Task: estimate the r²SCAN result for the Ta-W-Mo compound Ta₂WMo [Fm3̄m].
Answer: 5d-projected local density of states at the Fermi level per eV per tantalum atom 0.46, 5d-projected local density of states at the Fermi level per eV per tungsten atom 0.76 and 4d-projected local density of states at the Fermi level per eV per molybdenum atom 0.73